First-principles data

Formula  Space group  System  Method  Electronic DOS in a window of about ±0.4 eV centered on the Fermi energy [states/eV per atom]
CH₄Bi₂O  P-42₁m  at 3 GPa  PBEsol+D3(BJ)  0.175